Within r2SCAN meta-GGA, an O atom (bonded to 3 In and 1 Zn at 1.97 to 2.37 Å) in amorphous InGaZnO4 of low density (4.75 g/cm³) (defect-free, quenched sample 6) (remark: such values missed their lab check; a learned potential made the glass) is found to have a quadrupole coupling C_Q of ¹⁷O of 2.88 MHz and a field-gradient asymmetry η of 0.53.